{"formula": "calcium titanate-type magnesium aluminium oxide", "experiment": "MgAl2O4 (Fd-3m): formation enthalpy -2299.1 kJ/mol (298.15 K, oxide melt solution calorimetry)", "xc": "PBE+D3(BJ)", "remark": "doubtful: it includes the strain energy of another functional's geometry", "ΔHf [eV atom⁻¹]": -2.93}
{"formula": "orthorhombic Mn₃Co₂RuGe₆", "sg": "Cmmm", "xc": "PET-OMat-S (machine-learned potential)", "ΔHf [eV atom⁻¹]": -0.17}
{"formula": "tetragonal LaBiAl₂O₆", "sg": "I-42m", "xc": "CHGNet 0.3.0 (machine-learned potential)", "average volume per atom [Å^3/atom]": 11.1}
{"formula": "Lu2GaAlO6", "sg": "R3", "xc": "DFT (PBE)", "harmonic mean of the directional hole effective masses [mₑ]": 2.586}
{"formula": "monoclinic cadmium metastannate", "sg": "C2/m", "case": "+1% biaxial strain parallel to (010)", "xc": "DFT-LDA", "average volume per atom [Å^3/atom]": 13.6}
{"formula": "hexagonal Fe₂CoNi", "sg": "P-6m2", "case": "-1% biaxial strain parallel to (11-20)", "xc": "DFT (PBEsol)", "average volume per atom [Å^3/atom]": 10.4}
{"formula": "trigonal MgZn₂Se₃", "sg": "P3m1", "xc": "DFT-LDA", "harmonic mean of the directional hole effective masses [mₑ]": 0.354, "G_Hill [GPa]": 18.37, "polycrystalline Young's modulus (Hill) [GPa]": 50.53, "C11 [GPa]": 93.33, "C12 [GPa]": 57.12}
{"formula": "cubic RuPbGeTaO₆", "sg": "F-43m", "xc": "PET-OMat-S (machine-learned potential)", "average volume per atom [Å^3/atom]": 12.7}
{"formula": "trigonal In₃Ga₃Al₂As₈", "sg": "P3m1", "xc": "DFT (PBE)", "average volume per atom [Å^3/atom]": 25.9}
{"formula": "C15 HfCo₂", "case": "ferromagnetically ordered", "xc": "DFT (PBEsol)", "net magnetic moment μ [Bohr magnetons per atom]": 0.43}
{"formula": "tetragonal Fe₂Mn", "sg": "I4/mmm", "case": "[110] axis strained uniaxially by -4.5%", "xc": "DFT (PBEsol)", "remark": "doubtful", "mean transverse strain ε_trans [%]": 2.293}
{"formula": "K4HBr3", "sg": "P4/mmm", "xc": "DFT (PBEsol)", "computed min. direct gap [eV]": 3.606}
{"formula": "AgCuO4", "sg": "Imma", "case": "+1% uniaxial strain along [010]", "xc": "DFT (PBE)", "net magnetic moment μ [Bohr magnetons per atom]": 0.04}
{"formula": "orthorhombic Sc₆InN₇", "sg": "Immm", "xc": "DFT (PBE)", "computed min. direct gap [eV]": 0.507}
{"formula": "Mg2GeZnS4", "sg": "P4mm", "xc": "TPSS", "near-Fermi-level density of states (DOS, window half-width ≈ 0.2 eV) [states/eV per atom]": 0.040}
{"formula": "delafossite AuAlO₂", "sg": "R-3m", "xc": "SevenNet-l3i5 (machine-learned potential)", "ΔHf [eV atom⁻¹]": -1.62}
{"formula": "monoclinic CuCrHfSe₄", "sg": "P2/m", "xc": "PET-OMat-S (machine-learned potential)", "G_Hill [GPa]": 21.17, "polycrystalline Young's modulus (Hill) [GPa]": 56.13, "ν (Hill average)": 0.326, "polycrystalline longitudinal sound velocity [km/s]": 3.436, "transverse wave speed cT in a polycrystalline solid [km/s]": 1.746, "elastic Debye temperature θD [K]": 211.7}
{"formula": "rhombohedral K₆NbVSe₈", "sg": "R3", "xc": "DFT (r2SCAN)", "harmonic mean of the directional hole effective masses [mₑ]": 1.199}
{"formula": "monoclinic K₂FeTe₂O₆", "sg": "C2/m", "xc": "PBE+U", "net magnetic moment μ [Bohr magnetons per atom]": 0.00}
{"formula": "trigonal Al₄ZrC₄", "sg": "P-3m1", "case": "external pressure of 16 GPa", "xc": "DFT (PBE)", "near-Fermi-level density of states (DOS, window half-width ≈ 0.4 eV) [states/eV per atom]": 0.120}
{"formula": "Ti3GeO4", "sg": "Imm2", "xc": "DFT (PBEsol)", "density ρ [g/cm3]": 5.490, "mean distance to the closest neighbouring atom [Å]": 2.081, "a [Å]": 2.763, "length of lattice vector b [Å]": 12.09, "c [Å]": 5.074, "mean bond length between the Ge site and its 4 nearest neighbours [Å]": 2.359}
{"formula": "tetragonal Hg₃SSe₂", "sg": "I-4m2", "xc": "DFT (PBEsol)", "bulk modulus B [GPa]": 54}
{"formula": "rhombohedral LaBi₂AlO₆", "sg": "R3", "xc": "DFT (PBEsol)", "computed min. direct gap [eV]": 2.749}
{"formula": "TiSnS₄", "case": "2D form, strained +1% along both in-plane axes", "xc": "DFT (PBE)", "mean distance to the closest neighbouring atom [Å]": 2.493, "separation of the outermost nuclei along the surface normal [Å]": 2.871, "distance from tin to the closest atom in its first coordination shell [Å]": 2.557, "maximum first-shell bond length around tin [Å]": 2.633}
{"formula": "rhombohedral NaLiNb₂Se₆", "sg": "R3", "xc": "DFT (PBE)", "density ρ [g/cm3]": 4.757, "mean distance to the closest neighbouring atom [Å]": 2.512, "a [Å]": 6.857, "c [Å]": 17.73, "mean first-shell distance at the Se site [Å]": 2.447}
{"formula": "cubic cadmium(II) selenide", "sg": "F-43m", "case": "+1% biaxial strain parallel to (001)", "experiment": "unstrained CdSe (zincblende, F-43m): density 5.74 g/cm³ (300 K)", "xc": "DFT (PBEsol)", "density ρ [g/cm3]": 5.600, "mean distance to the closest neighbouring atom [Å]": 2.642, "distance from selenium to the closest atom in its first coordination shell [Å]": 2.642, "maximum first-shell bond length around selenium [Å]": 2.642, "out-of-plane strain normal to (001) [%]": -1.454}
{"formula": "monoclinic PbSi₂Ge₃", "sg": "Cm", "xc": "PET-OMAD-S (machine-learned potential)", "bulk modulus B [GPa]": 60}
{"formula": "zinc blende cadmium monosulfide", "case": "external pressure of 3 GPa", "xc": "revPBE", "remark": "doubtful: it includes the strain energy of another functional's geometry", "enthalpy relative to the wurtzite phase [meV atom⁻¹]": 1.17}
{"formula": "tetragonal In₄AlAsSb₄", "sg": "P4mm", "xc": "DFT (r2SCAN)", "near-Fermi-level density of states (DOS, window half-width ≈ 0.2 eV) [states/eV per atom]": 0.421}
{"formula": "Ge2SbScS5", "sg": "P3m1", "xc": "hybrid DFT (HSE06)", "computed min. direct gap [eV]": 1.089}
{"formula": "orthorhombic Ag₂Ga₂TeSe₃", "sg": "Fmm2", "xc": "DFT (r2SCAN)", "lowest optical phonon frequency at Γ (imaginary shown as negative) [1/cm]": 30.07}
{"formula": "tetragonal hafnium germanate", "sg": "P-4m2", "xc": "DFT (PBE)", "remark": "doubtful", "harmonic mean of the directional hole effective masses [mₑ]": 1.692}